{"compound": "cubic ZnCa₃O₄", "space_group": "Pm-3m", "method": "SevenNet-l3i5 (machine-learned potential)", "incompressibility [GPa]": 117}